Computed values

Within r2SCAN+D3(BJ), Sc2NO [C2/c] is found to have a DOS near EF (about ±0.4 eV) of 0.256 states/eV per atom.
Br substituting for Te (site 1 of 3) in Ba2AlTe4 [P21/m] (1 in 16) was studied in r2SCAN meta-GGA (remark: doubtful), where its energy of substitution equals -0.9 eV.
Within rVV10, a 2D sheet of trigonal CdCa₂I₆ [P3̄1m] (layer count 4) is found to have an E_vac − E_CBM of 4.3 eV.
Within r2SCAN meta-GGA, trigonal Ta₁₀Ge₇ [P3̄1m] is found to have a cell length a of 7.754 Å, a c-axis lattice parameter of 5.384 Å, a calculated density of 13.73 g/cc, an average nearest-neighbour interatomic distance of 2.618 Å and a smallest interatomic separation of 2.520 Å.
the hexagonal Ag₃Au₂La₃ (101̄0) surface [P6̄2m] (slab thickness = 19.3 Å) was studied in r2SCAN+SOC, where its theoretical bandgap energy equals 0.0 eV.
A Zn(In) center in spinel cadmium indium oxide [Fd3̄m] (on 1 of 16 sublattice sites) was studied in r2SCAN meta-GGA, where its cell length a equals 9.174 Å, its ⟨dNN⟩ (dopant site, 6-fold coordination) equals 2.104 Å and its change in average atomic volume equals -0.884 %.
CsRbMn2Br6 [P-6m2] was studied in rSCAN (remark: not the ground state), where its effective mass of electrons equals 1.41 m0.
Within r2SCAN meta-GGA, an Oᵢ⁰ center in monoclinic In₆P₄AsSb [C2] (36 atoms/cell) is found to have a theoretical maximum gap around the Fermi energy of 0.540 eV and a theoretical highest occupied to lowest unoccupied eigenvalue gap of 0.540 eV.
Y substituting for Ca in PbFCl-type CaHCl [P4/nmm] (1 in 8) was studied in r2SCAN+D3(BJ), where its total magnetization of the cell equals 1 Bohr magnetons and its maximum local spin moment equals 0.186 Bohr magnetons.
Within PET-OMAD-S (machine-learned potential), Y2VIr2Rh [C2/m] is found to have a bulk elastic modulus of 165 GPa.
Within GGA-PBEsol, the tetragonal BiAgF₄ (1 0 0) surface [I4₁md] (slab thickness = 11.5 Å) is found to have an E_vac − E_CBM of 3.7 eV.
cubic ordered Mg₂Si₀.₂₅Sn₀.₇₅ [Pm3̄m] was studied in GW (G0W0 from r2SCAN), where its theoretical bandgap energy equals 0.4 eV.